DFT results

We ran r²SCAN+D3(BJ) on ordered TiS₀.₈Se₁.₂ (space group Cm, no. 8) (Cm-type order, 47% pairs of dissimilar atoms) and found that its E_form is -1.42 eV per atom.
We ran PBEsol+SOC on CoNiCu (space group P3m1) and found that its total magnetic moment per atom is 0.69 μ_B/atom.
When Pb3Hg2S4Se (space group R3m) is calculated with MACE-MPA-0+D3(BJ) (machine-learned potential), the average volume per atom is 24.4 Å^3/atom.
We ran DFT (r2SCAN) on Sn5STe4 (space group Imm2) and found that its a-axis length is 4.402 Å, its unit-cell edge length b is 31.32 Å, its lattice constant c is 4.597 Å, its mass per unit volume is 5.954 g cm⁻³, its average nearest-neighbor distance is 2.961 Å and its shortest Sn nearest-neighbour distance is 2.748 Å.
When ordered Ga₁.₅Al₀.₅NAs (space group Pm, no. 6) ((001) biaxial strain, ε = -1%) is calculated with DFT (r2SCAN), the longest As–X distance (X = first-shell neighbor) is 2.449 Å and the perpendicular strain ε_⊥ along the (001) normal is 0.563 %.
We ran MS1 on MoPt5 (space group P4/mmm) (on the lattice of CrPt5) and found that its density of states N(E) averaged over approximately E_F ± 0.2 eV is 1.075 states/eV per atom.
We ran SevenNet-l3i5 (machine-learned potential) on Ge₆TeSe₃S₂ (space group P1, no. 1) ((001) biaxial strain, ε = -2%) and found that its average volume per atom is 24.0 Å^3/atom.
We ran DFT (r2SCAN) on Sn6H16O4P2 (space group P-1) (-0.75% biaxial strain in the (100) plane) and found that its electron effective mass is 0.56 m_e.